MgPdAu6 in I4/mmm, (100) surface, 10.0 Å film by r2SCAN → E_vac − E_F 4.78 eV
GeSi6C(11-20) surface in R3m, slab thickness = 5.5 Å by MS-PBEl → E_vac − E_F 4.98 eV
HfNb2TiO8(010) surface in Imm2, slab thickness = 10.1 Å by r²SCAN+rVV10 (remark: doubtful: a label or description may not fit the structure that was computed) → E_vac − E_F 4.25 eV
HfNiSi3(100) surface in Cmmm, slab thickness = 3.9 Å by PBEsol → E_vac − E_F 4.69 eV
Ti3Mo(110) surface in Imma, slab thickness = 9.0 Å by optB88-vdW → E_vac − E_F 4.00 eV
ScPdIn2 in Cmcm, (001) surface, 10.9 Å film by HSE06 (remark: doubtful: the differences between the cells may be largely numerical noise or rounding) → E_vac − E_F 3.93 eV
Ca6IrAg5(010) surface in Cmmm, slab thickness = 7.6 Å by N12 → E_vac − E_F 2.82 eV
Sc2Ti2Sn2O(100) surface in I4/mmm, slab thickness = 10.3 Å by r2SCAN → E_vac − E_F 3.71 eV
ScHf2Zr4 in R-3m, (10-11) surface, 8.2 Å film by PBEsol → E_vac − E_F 3.79 eV
CoNi4Cu(101) surface in P4/mmm, slab thickness = 9.6 Å by r2SCAN → E_vac − E_F 4.49 eV
Y3PdAl3Si2(10-10) surface in P-62m, slab thickness = 5.9 Å by r2SCAN → E_vac − E_F 3.17 eV
Ca2MgRh2(100) surface in P4/mbm, slab thickness = 13.9 Å by HSE06 → E_vac − E_F 2.94 eV